{"compound": "anti-K2NiF4-type Ca₄P₂O", "method": "DFT-r2SCAN", "bulk/shear modulus ratio": 1.37, "longitudinal sound velocity vL [km/s]": 7.10, "shear wave velocity [km/s]": 4.31, "average speed of sound [km/s]": 4.77, "Debye temp. [K]": 509, "minimum lattice contribution to the thermal conductivity [W m⁻¹ K⁻¹]": 1.1}